Computed values

LAK on r2SCAN geometries gives a Zn atom (bonded to 4 O; to 5 O without the defect; 2.59 Å from the defect) at an O vacancy holding one H (charge -1; as H on metal; the missing O was bonded to 2 In, 1 Ga and 1 Zn; nearest metals Ga at 1.7 Å, Zn at 2.6 Å, In at 2.6 Å, In at 3.0 Å and Zn at 3.4 Å) in reduced-density amorphous InGaZnO4 (ρ = 4.75 g cm⁻³) (remark: such values missed their lab check; a learned potential made the glass; it may ionize in a larger cell; metals trap two of the electrons, and in HSE06 such forms are almost never as stable as charge +1; includes a lasting rearrangement of the glass; the sign means little, as η is near 1) a ⁶⁷Zn quadrupolar coupling constant C_Q of -40.8 MHz.